Calculated properties

Bi2 F12 Zn1 in P-1
functional: SevenNet-0+D3(BJ) (machine-learned potential)
lowest zone-centre optic mode frequency (negative when imaginary): 56.84 cm-1

Al1 Mo2 in P-3m1
functional: EAM (force field)
lowest zone-centre optic mode frequency (negative when imaginary): 129.1 cm-1

Ge3 Mo1 Si3 W2 in I4mm
functional: PET-OMAD-S (machine-learned potential)
lowest zone-centre optic mode frequency (negative when imaginary): 94.71 cm-1

IrCo5Al6 in Cmmm
functional: PBEsol
lowest zone-centre optic mode frequency (negative when imaginary): 135.0 cm-1

Pd8AgZn2 in C2/m
functional: PBEsol
lowest zone-centre optic mode frequency (negative when imaginary): 87.11 cm-1

CaGa2Sn in Pnma
functional: PET-OMAD-S (machine-learned potential)
lowest zone-centre optic mode frequency (negative when imaginary): 33.83 cm-1

Au3 Ba1 Si1 in I4mm
functional: PET-OMat-S (machine-learned potential)
lowest zone-centre optic mode frequency (negative when imaginary): 28.86 cm-1

Cu1 In1 Ni2 in I4/mmm
functional: SevenNet-0 (machine-learned potential)
lowest zone-centre optic mode frequency (negative when imaginary): 127.8 cm-1

As2 Rb3 in C2/c
functional: MACE-MPA-0 (machine-learned potential)
lowest zone-centre optic mode frequency (negative when imaginary): 42.57 cm-1

Mg3Y3AgZn2 in P-62m
functional: SevenNet-l3i5 (machine-learned potential)
remark: doubtful: it relaxed to a cell whose proportions differ from the given one's by over 8%
lowest zone-centre optic mode frequency (negative when imaginary): 65.85 cm-1

Sc2PtSn in P21/m
functional: PBEsol
lowest zone-centre optic mode frequency (negative when imaginary): 73.11 cm-1

Al3 Fe4 Ta1 in P4/mmm
functional: PET-OMat-S (machine-learned potential)
lowest zone-centre optic mode frequency (negative when imaginary): 91.90 cm-1

BaSr2Mg2In2 in R-3m
functional: PBEsol
lowest zone-centre optic mode frequency (negative when imaginary): 46.20 cm-1

Mn1 Pd1 S2 in R-3m
functional: MACE-MPA-0 (machine-learned potential)
lowest zone-centre optic mode frequency (negative when imaginary): 91.80 cm-1

Ba1 Nb2 O8 Zr1 in P-3m1
functional: MACE-MPA-0 (machine-learned potential)
lowest zone-centre optic mode frequency (negative when imaginary): -50.45 cm-1

Ag1 Ba4 Ca1 in P4/mmm
functional: PBEsol
lowest zone-centre optic mode frequency (negative when imaginary): 27.51 cm-1

Co1 In1 Ni1 Sb1 in P2_1
functional: PBEsol
lowest zone-centre optic mode frequency (negative when imaginary): 80.69 cm-1

Fe1 Ir4 Ru4 in I4/mmm
functional: r2SCAN
remark: doubtful
lowest zone-centre optic mode frequency (negative when imaginary): 118.7 cm-1

La6 S2 Se1 Te3 in C2/m
functional: PET-MAD-S 1.6 (machine-learned potential)
lowest zone-centre optic mode frequency (negative when imaginary): 60.39 cm-1

Ba1 O3 Pd1 in C2/m
functional: PBEsol
lowest zone-centre optic mode frequency (negative when imaginary): 54.48 cm-1

Au1 In1 Sc1 Zn1 in F-43m
functional: PET-OMat-S (machine-learned potential)
lowest zone-centre optic mode frequency (negative when imaginary): 92.50 cm-1

Mg1 Ni5 P2 in Immm
functional: SevenNet-0 (machine-learned potential)
lowest zone-centre optic mode frequency (negative when imaginary): 66.60 cm-1

Cd1 Cs1 In1 P2 in C2/m
functional: PBEsol
lowest zone-centre optic mode frequency (negative when imaginary): 37.03 cm-1

Co1 Ga5 Ir6 in Immm
functional: PBEsol
lowest zone-centre optic mode frequency (negative when imaginary): 77.03 cm-1

Cd3 Hg2 Se2 Te3 in Cm
functional: Stillinger-Weber (force field)
lowest zone-centre optic mode frequency (negative when imaginary): 52.00 cm-1

Ba1 Ge2 Ni1 in R-3m
functional: MACE-MPA-0 (machine-learned potential)
lowest zone-centre optic mode frequency (negative when imaginary): 87.98 cm-1

Au1 Pt2 Sr6 in P-31m
functional: PBEsol
lowest zone-centre optic mode frequency (negative when imaginary): 48.18 cm-1

Ta1 Ti1 W4 in Cmmm
functional: PET-OMAD-S (machine-learned potential)
lowest zone-centre optic mode frequency (negative when imaginary): 135.8 cm-1

Au1 La1 S2 in Pmma
functional: PBEsol
lowest zone-centre optic mode frequency (negative when imaginary): 25.90 cm-1

Ag1 Co1 Cu4 in P4mm
functional: PBEsol
lowest zone-centre optic mode frequency (negative when imaginary): 79.06 cm-1

Rh2 Si1 Ti1 in I4/mmm
functional: MACE-MPA-0 (machine-learned potential)
lowest zone-centre optic mode frequency (negative when imaginary): 111.0 cm-1

Cs4Cl3Br in I4/mmm
functional: PBEsol
lowest zone-centre optic mode frequency (negative when imaginary): 27.33 cm-1